α-cristobalite SiO2(101) with 4.9 single silanols per nm², loss peak (mostly the bend of OH bonded to Al and Si) in the infrared difference spectrum (after less before, reacting groups only, field normal to the surface, 20 cm-1 line width) of the step Al-O-H* + HfCl4 → Al-O-HfCl3* + HCl (earlier: AlMe3 monomer binds at O-H and loses Me as CH4, then H2O replaces the grafted group's Me with OH, releasing CH4 (twice)), 1.6 nm² cell by r2SCAN+rVV10 (remark: such values missed their lab check in r2SCAN+rVV10; the product may have lower forms) → harmonic wavenumber 1147 cm-1